Computed values

Compound & System & Theory & Remark & Result \\
\hline
borophosphosilicate glass with a 3:2:14 molar ratio of boron to phosphorus to silicon (model composition Si28B6P4O75) & reaction B-O + H2 → B-H + H-O of one molecule with one B-O bond, at one 1.35 Å bond picked for a low transition state, with the attacked B bonded to 3 O, and the leaving O to 1 B and 1 Si at an angle of 134° to the bond, at the transition state & r2SCAN+rVV10 & the glass is a bond-switching model; the highest of 2 saddles; the attacked bond doesn't fully break & Bader charge of the attacked B 2.36 e; Bader charge of the leaving O -1.62 e; Bader charge of the molecule's attacking H -0.53 e; Bader charge of the transferred H 0.52 e \\
amorphous SiBCN containing 8 atomic percent hydrogen (modeled as Si28B24N54C8H10) & reaction B-N + H2 → B-H + H-N of one molecule with one B-N bond, at one 1.46 Å bond picked for a low transition state, with the attacked B bonded to 1 N and 2 C, and the leaving N to 1 B and 2 Si at angles of 98° and 130° to the bond, with the molecule beside it, before it reacts & r2SCAN+rVV10 & the glass is a bond-switching model & Bader charge of the attacked B 1.93 e; Bader charge of the leaving N -2.31 e; Bader charge of the molecule's attacking H -0.01 e; Bader charge of the transferred H 0.00 e \\
BSG dielectric containing four boron atoms per 15 silicon atoms (represented by Si30B8O72) & reaction B-O + NH3 → B-NH2 + H-O of one molecule with one B-O bond, in the product formed at one bond taken as typical, 1.36 Å long, attacked B 3-fold coordinated by O, leaving O attached to 1 B and 1 Si at 125° from the bond & r2SCAN+rVV10 & the glass is a bond-switching model & Bader charge of the attacked B 2.37 e; Bader charge of the leaving O -1.45 e; Bader charge of the molecule's N -1.62 e; Bader charge of the transferred H 0.65 e \\
amorphous BN with sp² bonding & reaction B-N + NH3 → B-NH2 + H-N of one molecule with one B-N bond, for one 1.47 Å B–N linkage taken as typical, its attacked B starting with 3 bonds to N and its outgoing N with 3 to B at 110° and 122° to the linkage, once the molecule has reacted & r2SCAN+rVV10 & the glass is a bond-switching model; other bonds change too; the attacked bond doesn't fully break & Bader charge of the attacked B 2.26 e; Bader charge of the leaving N -1.93 e; Bader charge of the molecule's N -1.55 e; Bader charge of the transferred H 0.44 e \\